First-principles data

Crystal & Symmetry & System & Functional & Remark & Result \\
\hline
NbGa & I4$_1$/amd, No. 141 & - & PBEsol & - & near-Fermi-level density of states (DOS, window half-width ≈ 0.2 eV) 0.290 states/eV per atom; G$_{VRH}$ 81.92 GPa; E$_{VRH}$ 211.9 GPa; second-order elastic constant C$_{11}$ 256.1 GPa; second-order elastic constant C$_{12}$ 147.9 GPa; second-order elastic constant C$_{13}$ 104.5 GPa \\
Ti$_4$NbRu$_5$ & P4/mmm, No. 123 & (110) surface plane, 8.7 Å thick & v2-sregTM & - & near-Fermi-level density of states (DOS, window half-width ≈ 0.2 eV) 0.692 states/eV per atom \\
MgGaAlO$_4$ & C2/m, No. 12 & Sn dopant on a Ga site (SnGa), substituted fraction x = 1/6 & MACE-MPA-0+D3(BJ) (machine-learned potential) & - & ΔE$_{sub}$ 2.26 eV \\
Au5Sn & R32 & In substituting for Au (next to 10 Au and 2 Sn), 1 in 20 & r2SCAN+SOC & doubtful: it includes the strain energy of another functional's geometry & ΔE$_{sub}$ -0.42 eV \\
Ga$_3$AlP$_2$Sb$_2$ & Cmm2, No. 35 & B dopant on a Ga site (BGa) (site 2 of 2), substituted fraction x = 1/12 & N12 & - & theoretical widest band gap in the vicinity of the Fermi level 0.368 eV; theoretical E$_{gap}$ (HOMO-LUMO) 0.368 eV \\
Sc4Zn & I4/mmm & (101) surface, 9.6 Å film & rev-vdW-DF2 & doubtful: it includes the strain energy of another functional's geometry & γ$_{surf}$ 1.48 J m-2 \\
MgSn$_3$Zn$_2$O$_6$ & Cm, No. 8 & neutral Zn vacancy defect (VZn) (site 2 of 2), vs. pure elements, 24 atoms/cell & SevenNet-l3i5+D3(BJ) (machine-learned potential) & - & formation energy 2.53 eV \\
Ca$_3$Cu$_2$O$_5$ & Immm, No. 71 & F dopant on an O site (FO) (site 3 of 3), 20% F-doped & LAK & - & near-Fermi-level density of states (DOS, window half-width ≈ 0.4 eV) 0.167 states/eV per atom \\
Co$_2$NiTe$_6$ & P$\bar{3}$1m, No. 162 & - & r2SCAN+rVV10 & - & theoretical electronic band gap 0.00 eV \\
V$_2$SnO$_6$ & P$\bar{3}$1m, No. 162 & - & PBEsol & - & mean atomic volume 10.4 Å³ per atom \\
HfZrSe$_3$Te & P$\bar{3}$m1, No. 164 & neutral Zr vacancy defect (VZr), simulation box of 36 atoms & rev-vdW-DF2 & - & near-Fermi-level density of states (DOS, window half-width ≈ 0.4 eV) 0.193 states/eV per atom \\
Nb4Co3Rh & Fmm2 & - & HSE12s+SOC & doubtful: the cells may be in different spin or electronic states, so their differences needn't come from the stated change & near-Fermi-level density of states (DOS, window half-width ≈ 0.4 eV) 0.694 states/eV per atom \\
In7GaP5As3 & P3m1 & neutral P vacancy (site 3 of 5), 48-atom cell & HLE17 & - & theoretical E$_{gap}$ (HOMO-LUMO) 0.000 eV \\
PbCdSnTe$_3$ & Imm2, No. 44 & (010) surface plane, 12.6 Å thick & PBEsol & - & electron work function 4.28 eV \\
Zr6NO & R-3 & - & mBEEF & - & near-Fermi-level density of states (DOS, window half-width ≈ 0.4 eV) 0.647 states/eV per atom \\
gamma-TaNO & - & - & LDA & - & harmonic average of the effective mass of holes over crystal directions 1.036 m0 \\
BaAg$_2$GaSn & P4/nmm, No. 129 & (100) surface plane, 4.7 Å thick & r²SCAN & - & γ$_{surf}$ 0.66 J m-2 \\
Fe$_3$CoN$_4$ & P$\bar{4}$3m, No. 215 & - & PET-OMat-S (machine-learned potential) & - & shear sound speed (polycrystalline) 3.002 km/s; elastic-constant Debye temperature T$_D$ 478.3 K \\
CdO & I4/mcm, No. 140 & (100) surface plane, 7.6 Å thick & r²SCAN & - & CBM depth below vacuum 4.54 eV \\
Mo2Co5Rh & Amm2 & - & MACE-MPA-0 (machine-learned potential) & - & bulk modulus B 238 GPa \\
MoZnInF$_6$ & P312, No. 149 & - & HSE06 & - & formation energy from the elements -2.32 eV per atom \\
B6P3AsSb2 & Cm & - & HSE06 & - & theoretical widest band gap in the vicinity of the Fermi level 1.212 eV; theoretical E$_{gap}$ (HOMO-LUMO) 1.212 eV \\
ordered InSe$_{0.5}$S$_{0.5}$ & Pmn2$_1$, No. 31 & (100) surface plane, 10.1 Å thick & optB86b-vdW & - & ionisation energy 5.57 eV \\
Ti$_5$Ru & P4/mmm, No. 123 & - & SevenNet-0 (machine-learned potential) & doubtful: it relaxed to a cell whose proportions differ from the given one's by over 8% & formation energy from the elements -0.29 eV per atom \\